DFT results

CCSD(T)//PBE0-D3(BJ) run on gas-phase reaction WCl4 + SiH4 → WHCl3 + SiH3Cl (remark: not checked against measurements; oxidative addition wasn't searched) finished: one-step enthalpic barrier at 298 K, measured from the isolated reactants = 80.9 kJ mol⁻¹
ωB97M-V//PBE0-D3(BJ) run on gas-phase reaction Hf(NHtBu)(NMe2)3 → Hf(NH2)(NMe2)3 + Me2C=CH2 (remark: not checked against measurements) finished: ΔH‡_298K for a single step = 290.1 kJ mol⁻¹, ΔG‡ (298 K, 1 bar), one step = 291 kJ mol⁻¹, ΔG‡ (500 K, 1 bar), one step = 291 kJ mol⁻¹, ΔG‡ (700 K, 1 bar), one step = 292 kJ mol⁻¹
r2SCAN-D4//ωB97X-D3(BJ) run on the gas-phase abstraction ReCl5 + H → ReCl4 + HCl (remark: the same calculation in ωB97M-V missed its lab check on activation energies; strong spin-orbit coupling is left out) finished: ΔH_act at 298 K (quartet PES, separated reactants as zero) = 2.6 kJ mol⁻¹
PBE0-D3(BJ)//ωB97X-D3(BJ) run on Ta(CH₃)₃Cl₂ + SiH₄ → Ta(SiH₃)(CH₃)₃Cl + HCl (silylation, gas phase) (remark: not checked against measurements) finished: H(TS) − H(separated reactants) at 298 K on the singlet (S = 0) surface = 169.8 kJ mol⁻¹
PBE0-D3(BJ)//ωB97X-D3(BJ) run on NiH(tmeda)Cl + SiHCl₃ product channel of the gas-phase Ni(tmeda)Cl₂ + SiH₂Cl₂ reaction, tmeda: tetramethylethylenediamine (remark: not checked against measurements; the saddle lies below the separated products) finished: TS enthalpy relative to isolated reactants (triplet surface, T = 298 K) = 28.0 kJ mol⁻¹
CCSD(T)//PBE0-D3(BJ) run on gas-phase reaction Sb(SiMe3)3 + H2O → Sb(SiMe3)2(OH) + SiHMe3 (remark: not checked against measurements; the barrier from the reactants' complex may be much higher) finished: one-step enthalpic barrier at 298 K, measured from the isolated reactants = 235.1 kJ mol⁻¹
r2SCAN-D4//PBE0-D3(BJ) run on gas-phase reaction Cu(acac)2 + H2 → CuH(acac) + Hacac, acac: acetylacetonato (remark: not checked against measurements; the saddle lies below the separated products; oxidative addition wasn't searched) finished: one-step enthalpic barrier at 298 K, measured from the isolated reactants = 116.7 kJ mol⁻¹
ωB97M-V//PBE0-D3(BJ) run on gas-phase reaction Si(OH)(OtBu)3 + NH3 → Si(NH2)(OH)(OtBu)2 + tBuOH (remark: not checked against measurements; the barrier from the reactants' complex may be much higher) finished: one-step enthalpic barrier at 298 K, measured from the isolated reactants = 129.0 kJ mol⁻¹, activation Gibbs energy ΔG‡ at 298 K and 1 bar for a single step, with separated reactants as the zero of energy = 179 kJ mol⁻¹, activation Gibbs energy ΔG‡ at 500 K and 1 bar for a single step, with separated reactants as the zero of energy = 213 kJ mol⁻¹, activation Gibbs energy ΔG‡ at 700 K and 1 bar for a single step, with separated reactants as the zero of energy = 247 kJ mol⁻¹
CCSD(T)//ωB97X-D3(BJ) run on the gas-phase abstraction MoO2Cl2 + SiCl3 → MoO2Cl + SiCl4 (remark: the same calculation in ωB97M-V missed its lab check on activation energies; its basis overbinds saddles with such heavy atoms, so the barrier is probably too low) finished: ΔH‡ (298 K, doublet path, vs. separated reactants) = -3.9 kJ mol⁻¹
ωB97M-V//ωB97X-D3(BJ) run on homogeneous gas-phase protolytic reaction between WF₆ and CH₃OH producing W(CH₃O)F₅ and HF (remark: this method missed its lab check on activation energies) finished: H(TS) − H(separated reactants) at 298 K on the singlet (S = 0) surface = 53.2 kJ mol⁻¹
PBE0-D3(BJ) run on gas-phase reaction Zr(NEtMe)4 → Zr(NHMe)(NEtMe)3 + C2H4 (remark: not checked against measurements) finished: ΔH‡_298K for a single step = 259.2 kJ mol⁻¹, entropy of activation at 298 K and 1 bar (one step) = -5 J/(mol K)
r2SCAN-D4//PBE0-D3(BJ) run on gas-phase reaction ZrCp2Cl2 + NH3 → ZrCpCl2(NH2) + CpH (remark: not checked against measurements; the barrier from the reactants' complex may be much higher) finished: one-step enthalpic barrier at 298 K, measured from the isolated reactants = 118.9 kJ mol⁻¹
ωB97M-V//PBE0-D3(BJ) run on gas-phase reaction WBr4 + NH3 → WBr3(NH2) + HBr (remark: not checked against measurements; the barrier from the reactants' complex may be much higher) finished: one-step enthalpic barrier at 298 K, measured from the isolated reactants = 52.8 kJ mol⁻¹, activation Gibbs energy ΔG‡ at 298 K and 1 bar for a single step, with separated reactants as the zero of energy = 92 kJ mol⁻¹, activation Gibbs energy ΔG‡ at 500 K and 1 bar for a single step, with separated reactants as the zero of energy = 119 kJ mol⁻¹, activation Gibbs energy ΔG‡ at 700 K and 1 bar for a single step, with separated reactants as the zero of energy = 145 kJ mol⁻¹
r2SCAN-D4//ωB97X-D3(BJ) (ωB97X-V for some structures) run on gas-phase reaction Ru(C6H6) + C6H5OH → RuH(OC6H5)(C6H6), second reactant: a molecular model of a phenolic hydroxyl; surface modeled: an oxidised carbon mask, or a resist (remark: not checked against measurements; another of the model's groups binds in the highest saddle, which may lie too low) finished: H(TS) − H(separated reactants) at 298 K on the singlet (S = 0) surface = -88.4 kJ mol⁻¹
ωB97M(2)//PBE0-D3(BJ) run on gas-phase reaction AgCp + H2O → Ag(OH) + CpH (remark: not checked against measurements; the saddle lies below the separated products; the barrier from the reactants' complex may be much higher) finished: one-step enthalpic barrier at 298 K, measured from the isolated reactants = 12.4 kJ mol⁻¹
PW6B95-D3(BJ)//ωB97X-D3(BJ) run on the gas-phase reaction MoH2Cp2 + Si(OH)(NH2)3 → MoH(OSi(NH2)3)Cp2 + H2, second reactant: a molecular model of a silanol on nitride; surface modeled: silicon nitride (remark: not checked against measurements) finished: H(TS) − H(separated reactants) at 298 K on the singlet (S = 0) surface = 187.2 kJ mol⁻¹
ωB97M-V//PBE0-D3(BJ) run on the gas-phase reaction SnH3(NEtMe) → SnH2 + HNEtMe (remark: not checked against measurements) finished: ΔH‡_298K for a single step = 188.8 kJ mol⁻¹, ΔG‡ (298 K, 1 bar), one step = 188 kJ mol⁻¹, ΔG‡ (500 K, 1 bar), one step = 189 kJ mol⁻¹, ΔG‡ (700 K, 1 bar), one step = 189 kJ mol⁻¹
PW6B95-D3(BJ)//ωB97X-D3(BJ) run on gas-phase abstraction from ZrF₄ by atomic hydrogen to form ZrF₃ and HF (remark: the same calculation in ωB97M-V missed its lab check on activation energies) finished: ΔH‡ (298 K, doublet path, vs. separated reactants) = 87.8 kJ mol⁻¹
PW6B95-D3(BJ)//ωB97X-D3(BJ) run on gas-phase reaction Ru(dmbd)(CO)2 + Si(OH)(NH2)3 → RuH(OSi(NH2)3)(dmbd)(CO)2, second reactant: a molecular model of a silanol on nitride; surface modeled: silicon nitride; dmbd: 2,3-dimethylbutadiene (remark: not checked against measurements; part of the path wasn't followed, so the barrier may be higher) finished: H(TS) − H(separated reactants) at 298 K on the singlet (S = 0) surface = 85.0 kJ mol⁻¹
r2SCAN-D4//PBE0-D3(BJ) run on gas-phase reaction BiH2(OiPr) → BiH2(OH) + propene (remark: not checked against measurements) finished: ΔH‡_298K for a single step = 220.1 kJ mol⁻¹
ωB97M(2)//PBE0-D3(BJ) run on gas-phase reaction SbH2(OtBu) → SbH + tBuOH (remark: not checked against measurements; the products need a change of spin) finished: ΔH‡_298K for a single step = 190.3 kJ mol⁻¹
PBE0-D3(BJ)//ωB97X-D3(BJ) run on homogeneous gas-phase protolytic reaction between Rh(CH₂CHCH₂)₃ and N₂H₄ producing Rh(CH₂CHCH₂)₂(NH₂NH) and CH₃CHCH₂ (remark: the same calculation in ωB97M-V missed its lab check on activation energies) finished: H(TS) − H(separated reactants) at 298 K on the singlet (S = 0) surface = 52.2 kJ mol⁻¹
r2SCAN-D4//PBE0-D3(BJ) run on gas-phase reaction Si3H8 + HF → SiH(SiH3)2F + H2 (remark: not checked against measurements; the barrier from the reactants' complex may be much higher) finished: one-step enthalpic barrier at 298 K, measured from the isolated reactants = 114.4 kJ mol⁻¹
ωB97M-V//ωB97X-D3(BJ) run on ligand-exchange pathway from Ir(CH₂CHCH₂)(CO)₃ + SiH₂Cl₂ to IrCl(CO)₃ + SiH₂ClCH₂CHCH₂ in the gas phase (remark: not checked against measurements; part of the path wasn't followed, so the barrier may be higher) finished: H(TS) − H(separated reactants) at 298 K on the singlet (S = 0) surface = 103.1 kJ mol⁻¹
ωB97M(2)//PBE0-D3(BJ) run on gas-phase reaction Ti(OiPr)4 → Ti(OH)(OiPr)3 + propene (remark: not checked against measurements) finished: ΔH‡_298K for a single step = 242.8 kJ mol⁻¹
PW6B95-D3(BJ)//ωB97X-D3(BJ) run on gas-phase reaction Mo(N(CH3)2)4 + cyclo[CH2SiH2CH2SiH2] → Mo(CH2SiH2CH2SiH2N(CH3)2)(N(CH3)2)3, second reactant: a molecular model of a carbosilane ring of two Si; surface modeled: a low-k organosilicate (remark: not checked against measurements; another of the model's groups binds in the highest saddle, which may lie too low) finished: H(TS) − H(separated reactants) at 298 K on the singlet (S = 0) surface = 36.8 kJ mol⁻¹
ωB97M(2)//PBE0-D3(BJ) run on gas-phase reaction Ti(iPr)4 → TiH(iPr)3 + propene (remark: not checked against measurements; the saddle lies below the separated products) finished: ΔH‡_298K for a single step = 114.4 kJ mol⁻¹
r2SCAN-D4//ωB97X-D3(BJ) run on gas-phase reaction SiCl(CH3)3 + Si(OH)2(OSiH3)2 → Si(CH3)3(OSi(OH)(OSiH3)2) + HCl, second reactant: a molecular model of a geminal silanol; surface modeled: silica (remark: not checked against measurements) finished: H(TS) − H(separated reactants) at 298 K on the singlet (S = 0) surface = 95.7 kJ mol⁻¹
r2SCAN-D4//ωB97X-D3(BJ) run on the gas-phase abstraction Ru(C2H5)Cp(CO)2 + NH2 → Ru(C2H4)Cp(CO)2 + NH3 (remark: the same calculation in ωB97M-V missed its lab check on activation energies) finished: ΔH‡ (298 K, doublet path, vs. separated reactants) = -2.2 kJ mol⁻¹
CCSD(T)//ωB97M-V run on gas-phase reaction In(OiPr) → InH + Me2CO (remark: not checked against measurements; the saddle lies below the separated products) finished: ΔH‡_298K for a single step = 122.3 kJ mol⁻¹
PBE0-D3(BJ) run on gas-phase reaction TeF2 + H2O → TeF(OH) + HF (remark: not checked against measurements; the barrier from the reactants' complex may be much higher) finished: one-step enthalpic barrier at 298 K, measured from the isolated reactants = 10.0 kJ mol⁻¹, entropy of activation at 298 K and 1 bar (elementary step, from separated reactants) = -149 J/(mol K)
ωB97M-V//ωB97X-D3(BJ) run on O-atom transfer WO₂Cl₂(g) + CO(g) → WOCl₂(g) + CO₂(g) (remark: this method missed its lab check on activation energies; the saddle lies below the separated products; strong spin-orbit coupling is left out) finished: H(TS) − H(separated reactants) at 298 K on the singlet (S = 0) surface = 112.5 kJ mol⁻¹